hydroxylated monoclinic ZrO2(-111) surface (4.5 bridging OH/nm²), surface Zr atom (bonded to 6 O, and to O of the adsorbate; 1.2 Å below the adsorbate-free surface's top heavy atom) beside intact adsorbed benzaldehyde, coverage 0.75 per nm²; HSE06 ΔSCF on r2SCAN+rVV10 geometries (remark: its lab check passed, but had no case like this; its calibration, in a metal, may not carry over; a bond of the surface opens; less sure for a transition metal in a compound); binding energy E_b of the zirconium 3d5/2 level with respect to the vacuum level of the surface without adsorbates (calibrated to one measured line) 186.32 eV